Calculated properties

| crystal | symmetry | system | functional | remark | result |
|---|---|---|---|---|---|
| CdMgSe2 | P4/mmm | on the lattice of CdMgS2 | r2SCAN | without LO-TO splitting | highest optical phonon frequency at Γ 251 1/cm |
| InGa3PAs3 | P3m1 | - | PBEsol | - | wavenumber of the lowest-lying optical phonon at the Brillouin zone centre (negative if imaginary) 40.22 1/cm |
| Pt2AsTe | P-6m2 | - | r2SCAN | - | resistivity–mean free path product in the basal plane 10.46 10⁻¹⁶ Ω m²; ρ0 × λ (∥ c) 7.414 10⁻¹⁶ Ω m² |
| Cu3TaSe2Te2 | Cmm2 | - | r²SCANh | - | calculated bandgap energy 1.91 eV |
| beta-WB | Cmcm | - | r2SCAN | - | distance from B to its farthest first-shell neighbor 1.862 angstrom |
| Sr3CaN2F2 | R-3m | - | r2SCAN | - | wavenumber of the lowest-lying optical phonon at the Brillouin zone centre (negative if imaginary) -77.71 1/cm; mean electronic dielectric constant ε∞ 4.207; directionally averaged long-wavelength refractive index 2.051 |
| V2SiSb3 | P-4m2 | with the lattice vectors of Ti2SiSb3 | r²SCAN-L | - | N(E) within ~0.2 eV of EF 0.582 states/eV per atom |
| ScMoN3 | Ama2 | - | PBEsol | doubtful | mean electronic dielectric constant ε∞ 10.16; orientation-averaged phonon thermal conductivity at room temperature 4.222 W/(m·K); average lattice thermal conductivity of the isotopically pure crystal at room temperature 4.242 W/(m·K); directionally averaged long-wavelength refractive index 3.188 |